{"compound": "AlCu₃Co(1 1 0) surface", "space_group": "I4mm, tetragonal", "system": "3.8 Å film", "method": "r²SCAN", "calculated Eg [eV]": 0.0}
{"compound": "Pt₃Nb", "system": "slab cut parallel to the (100) plane, about 9 Å thick", "method": "WC", "calculated Eg [eV]": 0.0}
{"compound": "VHf₃S₄Se₄", "space_group": "Pm, monoclinic", "method": "r²SCAN", "calculated Eg [eV]": 0.0}
{"compound": "Sn₂Pd₅(0 1 0) surface", "space_group": "Ibam, orthorhombic", "system": "12.5 Å film", "method": "HSE06", "calculated Eg [eV]": 0.0}
{"compound": "ZnNiLa₂O₆(11-20) surface", "space_group": "R-3, rhombohedral", "system": "8.2 Å film", "method": "HSE06", "calculated Eg [eV]": 1.6}
{"compound": "Co₅V₄", "space_group": "I4/mmm, tetragonal", "method": "r²SCAN", "calculated Eg [eV]": 0.0}
{"compound": "Ga₃BN₃P", "space_group": "P3m1, trigonal", "method": "PBEsol", "calculated Eg [eV]": 0.4}
{"compound": "Li2SrSe2", "space_group": "P-3m1", "system": "(11-20) surface, 6.4 Å film", "method": "TPSS", "calculated Eg [eV]": 2.6}
{"compound": "La₃NTeSe(1 1 0) surface", "space_group": "P2₁/m, monoclinic", "system": "7.6 Å film", "method": "HSE03", "calculated Eg [eV]": 0.0}
{"compound": "TiNb2Mo3", "space_group": "P4/mmm", "system": "(101) surface, 12.0 Å film", "method": "HSE06", "calculated Eg [eV]": 0.0}
{"compound": "HfCdF₆(0 0 1) surface", "space_group": "Fm-3m, cubic", "system": "12.6 Å film", "method": "optPBE-vdW", "calculated Eg [eV]": 5.1}
{"compound": "Sc₄Y₄As₄Bi₃Sb", "space_group": "R3m, rhombohedral", "method": "HSE06", "calculated Eg [eV]": 0.0}